DFT results

Ca5Ge3O11 (P-1), Ga_Ge center (site 2 of 3), 1-in-6 replacement
functional: PBEsol
total spin moment ms of the cell: 1 Bohr magnetons
maximum local spin moment: 0.281 Bohr magnetons

Au2Pd5Zn2(100) slab (C2/m), 11.2 Å thick film
functional: vdW-DF3-opt1
workfunction: 5.05 eV

BaZn2 (Imma), La_Ba center, 1-in-8 replacement
functional: r2SCAN+SOC
mean density of states in a window of roughly ±0.4 eV centred on EF: 0.628 states/eV per atom

ZrSnO4 (I41md)
functional: HSE06
CBM effective mass: 0.37 m₀

Mo2V2S7Se (P3m1), Cr substituting for Mo (site 1 of 2), 1 in 6
functional: r2SCAN+D3(BJ)
mean density of states in a window of roughly ±0.4 eV centred on EF: 0.154 states/eV per atom
spin polarization near EF: -42.31 %
total spin moment ms of the cell: 5.972 Bohr magnetons
maximum local spin moment: 1.528 Bohr magnetons

SSeTeZn3(100) slab (Imm2), 6.1 Å thick film
functional: r2SCAN
surface energy γ: 0.41 J/m2

Al12CoCu (Cmmm)
functional: r2SCAN
mean density of states in a window of roughly ±0.4 eV centred on EF: 0.363 states/eV per atom
mixing enthalpy with respect to I4/mmm CuAl6 and I4/mmm CoAl6: 7.833 meV/atom

Ba3NiSb2O9 (P-3m1), neutral O vacancy (next to 1 Ni and 1 Sb), 30-atom cell, from the pure elements
functional: PBEsol
ΔEf: 2.73 eV

Sc5C (R-3m)
functional: MACE-MPA-0 (machine-learned potential)
incompressibility: 58 GPa

ZnSiO3 ilmenite, boron on the zinc site, 1/8 substitution
functional: r2SCAN
energy of substitution: 2.61 eV

MnSbTe, freestanding sheet
functional: PBEsol
remark: doubtful
workfunction: 4.41 eV

C5Ta2Ti4 (C2/m)
functional: PBEsol+DMFT
largest paramagnetic-state d-shell local moment at long times: 0.049 Bohr magnetons
maximum equal-time d-shell moment: 1.521 Bohr magnetons
QP mass enhancement: 1.066

Au3Cu(001) slab (Pmmn), 9.8 Å thick film
functional: HSE12s
workfunction: 4.96 eV

MgTi5(11-20) slab (P-6m2), 4.4 Å thick film
functional: HISS
mean density of states in a window of roughly ±0.2 eV centred on EF: 0.511 states/eV per atom

CrCo5, (100) film, about 7 Å thick ({110} on the underlying cubic axes), with Rh for the outermost Co
functional: LDA
remark: doubtful
workfunction: 4.70 eV

Hf3Te2 (I4/mmm), freestanding sheet, layer count 1
functional: HSE06+D3(BJ)
mean density of states in a window of roughly ±0.2 eV centred on EF: 0.288 states/eV per atom